{"compound": "Al2AsP", "space_group": "P3m1", "system": "(11-20) surface plane, 3.9 Å slab", "method": "DFT-PBE", "remark": "doubtful: it includes the strain energy of another functional's geometry", "surface formation energy [J m⁻²]": 0.63}
{"compound": "TiTaC2", "space_group": "R-3m", "system": "(11-20) surface plane, 9.3 Å slab", "method": "PET-OMAD-S (machine-learned potential)", "surface formation energy [J m⁻²]": 3.88}
{"compound": "nickelous oxide", "space_group": "Fm-3m", "system": "(110) surface plane, 5.7 Å slab", "method": "rev-vdW-DF2", "remark": "doubtful: it includes the strain energy of another functional's geometry", "surface formation energy [J m⁻²]": 1.05}
{"compound": "germanium carbide", "space_group": "R-3m", "system": "(11-20) surface plane, 9.8 Å slab", "method": "CHGNet 0.3.0 (machine-learned potential)", "surface formation energy [J m⁻²]": 0.40}
{"compound": "MgSn2O5", "space_group": "Cmcm", "system": "(001) surface, 15.3 Å film", "method": "DFT-PBEsol", "surface formation energy [J m⁻²]": 1.77}
{"compound": "B2 ScAg", "space_group": "Pm-3m", "system": "(110) surface plane, 7.3 Å slab", "method": "r2SCAN+rVV10", "remark": "doubtful: it includes the strain energy of another functional's geometry", "surface formation energy [J m⁻²]": 1.42}
{"compound": "KNaTe", "space_group": "Pnma", "system": "(001) surface plane, 18.5 Å slab", "method": "MACE-MPA-0 (machine-learned potential)", "surface formation energy [J m⁻²]": 0.29}
{"compound": "InAlO3", "space_group": "R3m", "system": "(11-20) surface plane, 11.5 Å slab", "method": "DFT (r2SCAN)", "remark": "doubtful: it includes the strain energy of another functional's geometry", "surface formation energy [J m⁻²]": 1.46}
{"compound": "austenite (elemental iron)", "system": "(001) surface plane, 14.0 Å slab", "method": "MEAM (force field)", "remark": "not the ground state", "surface formation energy [J m⁻²]": 2.35, "measured": "Fe (γ, Fm-3m): mean surface energy = 2.1 J/m² (polycrystal)"}
{"compound": "LaPd2Zn", "space_group": "P63/mmc", "system": "(10-10) surface plane, 3.8 Å slab", "method": "MACE-MPA-0 (machine-learned potential)", "surface formation energy [J m⁻²]": 1.22}
{"compound": "ZrSi3O8", "space_group": "Cmmm", "system": "(100) surface plane, 9.1 Å slab", "method": "rigid-ion Morse (force field)", "surface formation energy [J m⁻²]": 2.02}
{"compound": "anatase-type zirconium(IV) oxide", "space_group": "I41/amd", "system": "(110) surface plane, 4.3 Å slab", "method": "PW91", "remark": "doubtful: it includes the strain energy of another functional's geometry", "surface formation energy [J m⁻²]": 1.65, "measured": "ZrO2 (phase not stated): mean surface energy = 0.6 J/m²"}